Calculations on La2Mg5Ag3 (space group Cmc21) with r2SCAN yield a minimum Mg–Ag interatomic distance of 2.74 angstrom and a minimum La–Ag interatomic distance of 3.06 angstrom. With r2SCAN, we obtain for BaPd2Ge (space group Pmmn) a minimum Pd–Ge interatomic distance of 2.57 angstrom and a minimum Ba–Pd interatomic distance of 3.24 angstrom. Calculations on Y3Rh2Ag (space group P4/mmm) with r2SCAN yield a minimum Y–Rh interatomic distance of 2.94 angstrom and a minimum Y–Ag interatomic distance of 3.14 angstrom. Calculations on Cs3(SeO4)2 (space group C2) with r2SCAN yield a minimum Se–O interatomic distance of 1.64 angstrom and a minimum Cs–O interatomic distance of 3.05 angstrom. Calculations on LiAgZn2F8 (space group Cmmm) with r2SCAN yield a minimum Ag–F interatomic distance of 1.97 angstrom, a minimum Zn–F interatomic distance of 1.98 angstrom and a minimum Li–F interatomic distance of 2.01 angstrom. Calculations on CsK2AgBr4 (space group Cmcm) with r²SCAN+rVV10 yield a minimum Ag–Br interatomic distance of 2.68 angstrom, a minimum K–Br interatomic distance of 3.19 angstrom and a minimum Cs–Br interatomic distance of 3.62 angstrom. Calculations on BaLaPd2Zn2 (space group P-3m1) with r2SCAN yield a minimum Pd–Zn interatomic distance of 2.60 angstrom, a minimum La–Pd interatomic distance of 3.14 angstrom and a minimum Ba–Zn interatomic distance of 3.49 angstrom. Calculations on Y9Al3N2 (space group P-3m1) with r2SCAN yield a minimum Y–N interatomic distance of 2.36 angstrom and a minimum Y–Al interatomic distance of 3.38 angstrom. Calculations on WRu2Zn (space group Fm-3m) with r2SCAN yield a minimum Ru–Zn interatomic distance of 2.63 angstrom and a minimum W–Ru interatomic distance of 2.63 angstrom. With r2SCAN, we obtain for BaSrCuGe2Si (space group Fmmm) a minimum Cu–Si interatomic distance of 2.29 angstrom, a minimum Cu–Ge interatomic distance of 2.42 angstrom, a minimum Sr–Ge interatomic distance of 3.38 angstrom and a minimum Ba–Si interatomic distance of 3.45 angstrom. Calculations on Ni5PdAl6 (space group Cmmm) with r2SCAN yield a minimum Ni–Al interatomic distance of 2.46 angstrom and a minimum Pd–Al interatomic distance of 2.55 angstrom. With r2SCAN, we obtain for BaAg2S2 (space group I4/mmm) a minimum Ag–S interatomic distance of 2.68 angstrom and a minimum Ba–S interatomic distance of 3.34 angstrom. With r2SCAN, we obtain for Sr5Ca3 (space group P4/mmm) a minimum Sr–Ca interatomic distance of 4.10 angstrom. Calculations on PdAu3F9 (space group Cc) with r2SCAN yield a minimum Pd–F interatomic distance of 1.89 angstrom and a minimum Au–F interatomic distance of 1.92 angstrom. Calculations on ScB2C (space group Pbam) with r2SCAN yield a minimum B–C interatomic distance of 1.57 angstrom and a minimum Sc–C interatomic distance of 2.43 angstrom. With r2SCAN, we obtain for YbGa2Al2 (space group I4/mmm) a nearest-neighbour Ga–Ga distance of 2.43 angstrom, a minimum Ga–Al interatomic distance of 2.58 angstrom and a minimum Yb–Ga interatomic distance of 3.20 angstrom. With r2SCAN, we obtain for Ta3V3Pt2 (space group Pmm2) a minimum Ta–V interatomic distance of 2.48 angstrom, a nearest-neighbour V–V distance of 2.48 angstrom, a nearest-neighbour Ta–Ta distance of 2.54 angstrom, a minimum Ta–Pt interatomic distance of 2.76 angstrom and a minimum V–Pt interatomic distance of 2.77 angstrom. Calculations on C16H12Br2N4Zn (space group P-1) with r²SCAN+rVV10 yield a minimum C–H interatomic distance of 1.08 angstrom, a minimum C–N interatomic distance of 1.31 angstrom, a nearest-neighbour C–C distance of 1.37 angstrom, a minimum Zn–N interatomic distance of 2.02 angstrom and a minimum Zn–Br interatomic distance of 2.37 angstrom. With r²SCAN+rVV10, we obtain for Hg3Tl4S2 (space group C2/m) a minimum Tl–S interatomic distance of 2.87 angstrom, a nearest-neighbour Hg–Hg distance of 3.05 angstrom and a minimum Hg–Tl interatomic distance of 3.06 angstrom. Calculations on Tl2NiPu3O12 (space group C2/m) with r2SCAN yield a minimum Pu–O interatomic distance of 1.85 angstrom, a minimum Ni–O interatomic distance of 1.98 angstrom and a minimum Tl–O interatomic distance of 2.84 angstrom. Calculations on PrSiBO5 (space group P3_1) with r2SCAN yield a minimum B–O interatomic distance of 1.44 angstrom, a minimum Si–O interatomic distance of 1.60 angstrom and a minimum Pr–O interatomic distance of 2.41 angstrom. Calculations on Ag3OsCl8 (space group C222) with r²SCAN+rVV10 yield a minimum Os–Cl interatomic distance of 2.32 angstrom and a minimum Ag–Cl interatomic distance of 2.47 angstrom. Calculations on La2Mg4RuPt (space group Amm2) with r2SCAN yield a minimum La–Ru interatomic distance of 2.39 angstrom, a minimum Mg–Ru interatomic distance of 2.75 angstrom, a minimum Mg–Pt interatomic distance of 2.77 angstrom and a minimum La–Pt interatomic distance of 2.90 angstrom. With r²SCAN+rVV10, we obtain for KAu2SbS4 (space group I222) a minimum Au–S interatomic distance of 2.32 angstrom, a minimum Sb–S interatomic distance of 2.38 angstrom and a minimum K–S interatomic distance of 3.34 angstrom. With r2SCAN, we obtain for CrMn2Rh9 (space group P4/mmm) a minimum Cr–Rh interatomic distance of 2.66 angstrom, a nearest-neighbour Rh–Rh distance of 2.66 angstrom and a minimum Mn–Rh interatomic distance of 2.68 angstrom. Calculations on NaTl2PSe4 (space group I-42m) with r²SCAN+rVV10 yield a minimum P–Se interatomic distance of 2.23 angstrom, a minimum Na–Se interatomic distance of 2.86 angstrom and a minimum Tl–Se interatomic distance of 3.23 angstrom. With r²SCAN+U+rVV10, we obtain for TlMgFeCl5 (space group C2/c) a minimum Fe–Cl interatomic distance of 2.32 angstrom, a minimum Mg–Cl interatomic distance of 2.41 angstrom and a minimum Tl–Cl interatomic distance of 3.09 angstrom. With r2SCAN, we obtain for NaRaBS3 (space group C2/m) a minimum B–S interatomic distance of 1.82 angstrom, a minimum Na–S interatomic distance of 2.80 angstrom and a minimum Ra–S interatomic distance of 3.34 angstrom. Calculations on Na3PdO4 (space group P2/c) with r2SCAN yield a minimum Pd–O interatomic distance of 1.95 angstrom and a minimum Na–O interatomic distance of 2.26 angstrom. With r2SCAN, we obtain for Y6Mg5Au (space group Cmmm) a minimum Y–Au interatomic distance of 3.14 angstrom and a minimum Y–Mg interatomic distance of 3.20 angstrom. Calculations on Zr2TaRu (space group Imm2) with r2SCAN yield a minimum Ta–Ru interatomic distance of 2.70 angstrom and a minimum Zr–Ru interatomic distance of 2.84 angstrom. With r2SCAN, we obtain for Ca10(PO4)6S (space group P-3) a minimum P–O interatomic distance of 1.54 angstrom, a minimum Ca–O interatomic distance of 2.32 angstrom and a minimum Ca–S interatomic distance of 2.91 angstrom.